First-principles data

BeSiS3 (space group C2221) | rev-vdW-DF2 | D_calc: 2.47 g/cc | energy above the convex hull of competing phases: 34 meV/atom
Sr2BeSi2O7 (space group P-421m) | HSE06 | calculated minimum vertical gap between the valence and conduction bands: 7.00 eV
AgCu3O2 (space group R-3m), temperature: 600, bands: hse06, doping: 21 | Boltzmann transport at a constant relaxation time (r²SCAN's bands fitted to HSE06's, with spin-orbit coupling) | S (p-type, 10²¹ cm⁻³, 600 K, constant τ): 173 μV/K | hole conductivity effective mass at p = 10²¹ cm⁻³ and 600 K: 2.31 mₑ | Nv*K* at 600 K for a hole density of 10²¹ cm⁻³: 2.1 | p-type PF_max (600 K, τ = 10 fs): 36.4 μW/(cm K²) | maximum p-type power factor along the best axis at 600 K (τ = 10 fs): 45.0 μW/(cm K²) | ratio of the maximum p-type power factor along the best axis to the worst-axis power factor at the same carrier concentration and 600 K: 2.3
orthorhombic PbSn5O12 (space group Cmmm), wavelength: 355, thickness: 2000, diameter: 50, bias: 3, gap: HSE06, bands: semilocal | HSE06, with r²SCAN's spin-orbit correction | calculated photodiode Eg: 2.25 eV
orthorhombic LiScO2 (space group Pnma) | r²SCAN+rVV10 | calculated band gap: 4.65 eV
rhombohedral PbCdF6 (space group R-3) | DD-r²SCANH with spin-orbit coupling | DD-r2SCANH minimum direct gap minus fundamental gap: 0.00 eV
monoclinic Hf3ZrO (space group Cm) | r2SCAN | net magnetic moment μ: 0.00 μB/atom
cubic Rb6SrF8 (space group Fm-3m) | a learned potential, at 300 K with vibrations, on a structure that the potential relaxed and DFT didn't | volume at room temperature from a machine-learned potential including vibrational effects: 23.85 Å³ per atom
beta-Si3N4 (space group P6_3/m) | r2SCAN | D_calc: 3.20 g/cc | energy above the convex hull of competing phases: -500 meV/atom | atomization energy per atom: 6.02 eV/atom [observed: density = 3200 kg/m³ (β); Si3N4 (α, P31c): cohesive energy = 3993.2 kJ/mol]
cubic LiMgAl6 (space group Fm-3m), spin-orbit: if heavy | linear response in r²SCAN | r2SCAN electron-phonon coupling constant λ including any spin-orbit correction: 0.44
Fe2Ga (space group P6222) | r2SCAN | maximum atomic magnetic moment μ_max: 2.68 μ_B | Js: 1.55 T | modulus of the electron spin polarization P(EF): 4 % | energy of the lowest non-ferromagnetic order relative to the ferromagnetic state: 119 meV per magnetic atom
tetragonal Na2Li10Sn3Sb (space group P4/mmm) | r2SCAN | smallest eigenvalue of the plasma frequency tensor: 4.09 eV | ωp,mid/ωp,max (principal values): 0.97 | integrated solar absorptance A_sol of an optically flat surface: 46 % | luminous transmittance in daylight (10 nm film): 88 % | −Re(ε)/Im(ε) at a wavelength of 633 nm: 0.00 | reflectance at 633 nm: 3 %
cubic Ag2WMoO6 (space group Fm-3m) | r2SCAN | difference in %R between polarizations (λ = 555 nm): 0 points
orthorhombic CsLaZnTe3 (space group Cmcm) | r2SCAN | formation enthalpy: -1.38 eV/atom
orthorhombic Cs2Cd3Te4 (space group Ibam) | r²SCAN+rVV10, without spin-orbit coupling, averaged at 300 K | avg. mh*: 0.78 mₑ
Ba4SrSn5O15 (space group P4/mmm) | r2SCAN | net magnetic moment μ: 0.00 μB/atom
trigonal BaCu2GeTe4 (space group P3_121) | HSE06 | calculated minimum vertical gap between the valence and conduction bands: 1.38 eV
hexagonal Hf2TlC (space group P6_3/mmc) | r2SCAN | cell volume per atom: 17.7 Å³ per atom
tetragonal CuGa3As2Te2 (space group P-4m2) | HSE06 | calculated band gap: 0.93 eV
Ti6Sb2N (space group P-3m1) | r2SCAN (remark: the magnetic order is undecided) | maximum atomic magnetic moment μ_max: 0.03 μ_B | Js: 0.03 T | modulus of the electron spin polarization P(EF): 7 % | energy of the lowest non-ferromagnetic order relative to the ferromagnetic state: 0.0 meV per magnetic atom
trigonal SrNi2F6 (space group P-31m) | harmonic phonons (r²SCAN+U, with PBEsol+U's Born charges) | lowest optical phonon frequency at Γ from r2SCAN+U (negative if imaginary): 104 cm⁻¹ | r2SCAN+U maximum zone-center phonon frequency without the nonanalytic correction: 465 cm⁻¹ | r2SCAN+U frequency of the lowest cell-doubling zone-boundary phonon (imaginary modes listed as negative): 37 cm⁻¹ | largest imaginary phonon frequency (r2SCAN+U, reported as negative, 0 if none): 0 cm⁻¹ | highest r2SCAN+U phonon frequency: 497 cm⁻¹ | average phonon frequency (r2SCAN+U): 260 cm⁻¹
RbTcN2 (space group Cmce) | r2SCAN | D_calc: 4.52 g/cc | energy above the convex hull of competing phases: -64 meV/atom | atomization energy per atom: 4.47 eV/atom | DOS at EF: 0.15 per eV per atom
TiSe7 (space group P21/m), (101) surface | r²SCAN+D4 | surface formation energy: 0.15 J m⁻²
tetragonal BaPt2B2 (space group I4/mmm) | PBEsol | D_calc: 10.61 g/cc | energy above the convex hull of competing phases: 239 meV/atom | DOS at EF: 0.27 per eV per atom